crystal & space group & theory & result \\
\hline
rhombohedral Ac2TiP2N6 & R-3m & r²SCAN & principal component of the electric field gradient at the actinium site 33.8 ×10²¹ V/m²; ηQ(Ac) 0.00; principal component of the electric field gradient at the titanium site 0.91 ×10²¹ V/m²; ηQ(Ti) 0.00; size of the Ti NMR quadrupolar coupling CQ 5.43 MHz; highest-frequency Ti NQR line 1.16 MHz \\
orthorhombic La2AlSe & Cmcm & r2SCAN+rVV10 & principal component of the electric field gradient at the aluminum site -0.92 ×10²¹ V/m²; ηQ(Al) 0.57; size of the Al NMR quadrupolar coupling CQ 3.25 MHz; highest-frequency Al NQR line 0.923 MHz; principal component of the electric field gradient at the selenium site -4.07 ×10²¹ V/m²; ηQ(Se) 0.22 \\
triclinic AgBrCl6 & P-1 & r2SCAN+rVV10 & principal component of the electric field gradient at the silver site -7.01 ×10²¹ V/m²; ηQ(Ag) 0.21; principal component of the electric field gradient at the bromine site -109 ×10²¹ V/m²; ηQ(Br) 0.01; size of the Br NMR quadrupolar coupling CQ 812 MHz; highest-frequency Br NQR line 406 MHz \\
orthorhombic La2Ni8RhAl & Cmmm & r²SCAN & principal component of the electric field gradient at the lanthanum site 8.00 ×10²¹ V/m²; ηQ(La) 0.24; size of the La NMR quadrupolar coupling CQ 39.8 MHz; highest-frequency La NQR line 8.49 MHz; principal component of the electric field gradient at the rhodium site -10.1 ×10²¹ V/m²; ηQ(Rh) 0.31 \\
NiPtO4 & I41md & r2SCAN+U & principal component of the electric field gradient at the nickel site 1.28 ×10²¹ V/m²; ηQ(Ni) 0.97; size of the Ni NMR quadrupolar coupling CQ 5.03 MHz; highest-frequency Ni NQR line 2.88 MHz \\
orthorhombic ordered RuI2.5Br0.5 & Amm2 & r2SCAN+rVV10 & principal component of the electric field gradient at the ruthenium site 14.0 ×10²¹ V/m²; ηQ(Ru) 0.12; size of the Ru NMR quadrupolar coupling CQ 156 MHz; highest-frequency Ru NQR line 46.6 MHz; principal component of the electric field gradient at the bromine site -43.2 ×10²¹ V/m²; ηQ(Br) 0.11 \\
monoclinic NaCeSn2Br8 & P2/m & r2SCAN+U & principal component of the electric field gradient at the sodium site 0.45 ×10²¹ V/m²; ηQ(Na) 0.30; size of the Na NMR quadrupolar coupling CQ 1.14 MHz; highest-frequency Na NQR line 0.578 MHz; principal component of the electric field gradient at the tin site -3.48 ×10²¹ V/m²; ηQ(Sn) 0.59 \\
orthorhombic BaCa2ZnS4 & Cmcm & r²SCAN & principal component of the electric field gradient at the barium site 1.05 ×10²¹ V/m²; ηQ(Ba) 0.44; size of the Ba NMR quadrupolar coupling CQ 6.01 MHz; highest-frequency Ba NQR line 3.10 MHz; principal component of the electric field gradient at the calcium site 1.32 ×10²¹ V/m²; ηQ(Ca) 0.11 \\